First-principles data

bare anatase-phase TiO2 (101) substrate, O atom (bonded to Mo) of intact adsorbed MoOCl4, coverage 0.86 per nm² by HSE06 ΔSCF on r2SCAN+rVV10 geometries (remark: not checked against measurements; partly dissociated, with a bond stretched by over 18%; at best metastable, as a reacted form is lower) → core-level O 1s binding-energy shift (relative to O bonded to Mo in gaseous MoOCl4) -1.83 eV
hydroxylated monoclinic HfO2(001) surface (7.6 bridging OH/nm²), O atom (in MoO2; bonded to Mo) of the adsorbed product of the step O-H* + O-MoO2Cl* → (O)2MoO2* + HCl (earlier: MoO2Cl2 binds at O-H and loses Cl as HCl), coverage 0.95 per nm² by HSE06 ΔSCF on r2SCAN+rVV10 geometries (remark: not checked against measurements; the product may have lower forms) → core-level O 1s binding-energy shift (relative to O bonded to Mo in gaseous MoO2Cl2) -2.53 eV
non-crystalline Ga-Zn oxide of metal composition Ga:Zn = 2:1, O atom (neighbours Zn at 1.86 Å (which has 3 O), Ga at 1.90 Å (4 O), Ga at 1.90 Å (4 O); 3.92 Å from the defect) at an O vacancy (charge +2; the missing O was bonded to 2 Ga and 1 Zn; nearest metals Ga at 2.0 Å, Ga at 2.3 Å, Zn at 2.5 Å, Ga at 3.1 Å and Ga at 3.4 Å) by HSE06 ΔSCF on r2SCAN geometries (remark: not checked against measurements; a learned potential made the glass; includes a lasting rearrangement of the glass; without the cell's charged background, about 0.2 eV higher per unit of positive charge) → core-level O 1s binding-energy shift (relative to its element's mean in the defect-free film) 0.69 eV
amorphous In-Ga oxide (In:Ga = 1:5), O atom (neighbours Ga at 1.89 Å (which has 4 O), Ga at 1.95 Å (5 O), Ga at 2.13 Å (5 O), In at 2.64 Å (6 O); 1.8 Å from the defect) at an O vacancy (charge +2; the missing O was bonded to 3 Ga; nearest metals Ga at 1.9 Å, Ga at 1.9 Å, Ga at 2.0 Å, Ga at 3.5 Å and Ga at 3.6 Å) by r2SCAN ΔSCF (remark: not checked against measurements; a learned potential made the glass; without the cell's charged background, about 0.2 eV higher per unit of positive charge) → core-level O 1s binding-energy shift (relative to its element's mean in the defect-free film) 0.37 eV
amorphous mixed oxide of indium, gallium and zinc in the atomic proportions 3:1:1, O atom (neighbours In at 2.08 Å (which has 5 O), In at 2.22 Å (6 O), In at 2.44 Å (5 O), In at 2.52 Å (5 O); 3.9 Å from the defect) at an O vacancy holding two H (charge 0; as two H on metals; the missing O was bonded to 3 In and 1 Zn; nearest metals In at 2.1 Å, In at 2.1 Å, Zn at 2.3 Å, In at 2.5 Å and Zn at 2.9 Å) by HSE06 ΔSCF on r2SCAN geometries (remark: not checked against measurements; a learned potential made the glass) → core-level O 1s binding-energy shift (relative to its element's mean in the defect-free film) -0.59 eV
non-crystalline Ga-Zn oxide of metal composition Ga:Zn = 1:1, O atom (of a hydroxyl; neighbours Ga at 1.91 Å (which has 4 O), Zn at 2.03 Å (4 O), Zn at 2.12 Å (4 O); H at 1.027 Å; 1.03 Å from the defect) at interstitial H (charge -1; as a hydroxyl; nearest metals Zn at 2.5 Å, Ga at 2.5 Å, Zn at 2.5 Å, Ga at 2.6 Å and Ga at 3.0 Å) by HSE06 ΔSCF on r2SCAN geometries (remark: a learned potential made the glass; metals trap two of the electrons; includes a lasting rearrangement of the glass; without the cell's charged background, about 0.2 eV higher per unit of positive charge) → core-level O 1s binding-energy shift (relative to its element's mean in the defect-free film) 1.62 eV
bare Pt(111), O atom (bonded to Mo) of intact adsorbed MoO2Cl2, coverage 0.94 per nm² by PBEsol ΔSCF on r2SCAN+rVV10 geometries (remark: not checked against measurements; partly dissociated, with a bond stretched by over 18%) → core-level O 1s binding-energy shift (relative to O bonded to Mo in gaseous MoO2Cl2, after adding the adsorbate-free surface's work function) -2.94 eV
monoclinic-phase (001) HfO2 on top of a-SiO2, O atom (bonded to 2 Si at 1.61 Å with an angle of 158°; 2.6 Å from the defect's centre; 2.7 Å into the amorphous SiO2 from the interface) at interstitial H (charge -1; 3.1 Å into the amorphous SiO2 from the interface) in a stack by PBEsol ΔSCF on HSE06 geometries (remark: atoms' shifts narrowly missed their lab check; one small model of the interface) → core-level O 1s binding-energy shift (relative to the same atom without the defect) -0.23 eV, initial-state part of the O 1s shift (relative to the same atom without the defect) -0.21 eV, final-state (screening) part of the O 1s shift (relative to the same atom without the defect) -0.02 eV
amorphous In-Ga-Zn oxide (In:Ga:Zn = 5:1:3), O atom (neighbours Zn at 1.91 Å (which has 4 O), In at 2.08 Å (5 O), Zn at 2.21 Å (4 O), In at 2.25 Å (6 O); 2.56 Å from the defect) at an O vacancy holding one H (charge -1; as H on metal; the missing O was bonded to 3 In and 1 Zn; nearest metals In at 1.6 Å, In at 2.0 Å, Zn at 2.1 Å, In at 2.7 Å and In at 3.4 Å) by HSE06 ΔSCF on r2SCAN geometries (remark: not checked against measurements; a learned potential made the glass; it may ionize in a larger cell; metals trap two of the electrons, and in HSE06 such forms are almost never as stable as charge +1; without the cell's charged background, about 0.2 eV higher per unit of positive charge) → core-level O 1s binding-energy shift (relative to its element's mean in the defect-free film) -0.27 eV
layer of (100)-oriented o-Hf0.5Zr0.5O2 with an amorphous SiO2 underlayer, O atom (bonded to 2 Si at 1.62 to 1.64 Å with an angle of 114°; 2.5 Å from the defect's centre; 4.4 Å into the amorphous SiO2 from the interface) at an O vacancy (charge 0; 5.7 Å into the amorphous SiO2 from the interface) in a stack by HSE06 ΔSCF (remark: atoms' shifts narrowly missed their lab check; one small model of the interface; the alloy is an ordered stand-in) → core-level O 1s binding-energy shift (relative to the same atom without the defect) -0.36 eV
a-HfO2/a-InGaZnO4 stack, O atom (bonded to 1 Zn at 1.96 Å and 2 Hf at 1.98 to 2.36 Å; 2.1 Å into the amorphous HfO2 from the interface) in a stack by PBEsol ΔSCF on HSE06 geometries (remark: atoms' shifts narrowly missed their lab check; one small model of the interface) → core-level O 1s binding-energy shift (relative to the mean line inside the amorphous HfO2) -0.31 eV, initial-state part of the O 1s shift (relative to the mean line inside the amorphous HfO2) -0.13 eV, final-state (screening) part of the O 1s shift (relative to the mean line inside the amorphous HfO2) -0.18 eV
amorphous In-Ga-Zn oxide (In:Ga:Zn = 3:2:1), O atom (neighbours Ga at 1.88 Å (which has 4 O), Ga at 2.02 Å (5 O), In at 2.29 Å (5 O), In at 2.39 Å (6 O)), defect-free, quenched sample 4 by r2SCAN ΔSCF (remark: not checked against measurements; a learned potential made the glass) → core-level O 1s binding-energy shift (relative to its element's mean in the defect-free film) 0.34 eV
non-crystalline Ga-Zn oxide of metal composition Ga:Zn = 5:1, O atom (neighbours Ga at 1.88 Å (which has 4 O), Ga at 1.89 Å (4 O), Ga at 1.91 Å (4 O)), defect-free, quenched sample 5 by HSE06 ΔSCF on r2SCAN geometries (remark: not checked against measurements; a learned potential made the glass) → core-level O 1s binding-energy shift (relative to its element's mean in the defect-free film) 0.68 eV
Al2O3 on the Ga-terminated GaAs(001) surface, O atom (bonded to 1 Al at 1.81 Å and 2 Ga at 1.91 Å; 1.9 Å from the defect's centre; 0.3 Å into the amorphous Al2O3 from the interface) at a Ga dangling bond (backed by two As and one O) (charge 0; spin moment 1 μB; 0.5 Å into the GaAs from the interface) in a stack by PBEsol ΔSCF on HSE06 geometries (remark: atoms' shifts narrowly missed their lab check; one small model of the interface; the mean of any spin-split line) → core-level O 1s binding-energy shift (relative to the mean line inside the amorphous Al2O3 without the defect) -1.21 eV